GaSnAs2 in R-3m, at 7.5 GPa by PBEsol -> calculated Eg 0.00 eV
CdHgTe2 in R3m by HSE06 -> calculated Eg^dir 0.445 eV
CsNiSnF7 in Cmcm by r2SCAN -> net spin moment 0.20 μB/atom
Sn2CSi in P3m1 by LDA -> electronic density of states near the Fermi level (within about 0.2 eV) 0.161 states/eV per atom, mean Fermi speed 3.682 10⁵ m/s
cubic BaZrO3 by TASK -> average electron effective mass 0.52 mₑ
ZrSnS4 in C2/m by PBE+D3(BJ) -> formation energy -1.03 eV atom⁻¹
MgZn3O4 in R3m, under biaxial strain of -1.5% in the (10-10) plane by PET-OMAD-S (machine-learned potential) -> cell volume per atom 11.7 Å³ per atom
Ge3Si in R3m by PW91 (remark: without LO-TO splitting) -> highest Γ-point phonon frequency 381 cm^-1